First-principles data

PBEsol predicts that Pb substituting for Mg (PbMg) in alpha-magnesium sesquicarbide (substitution level 1/16) has a ΔE_sub of 3.26 eV.